trigonal Ba₃S₂Te (P-3m1) by PBEsol+D3(BJ) -> mean atomic volume 33.8 Å3/atom
trigonal Al₆CuAg₃ (P-3m1) by r2SCAN meta-GGA -> electronic density of states near the Fermi level (within about 0.2 eV) 0.236 states/eV per atom